First-principles data

Crystal; Symmetry; Theory; Volume [Å³/atom]
tetragonal Sn4AlPt3La2; P-4m2; DFT-r2SCAN; 22.8
C8H16N4O5; P21; r2SCAN+rVV10; 8.1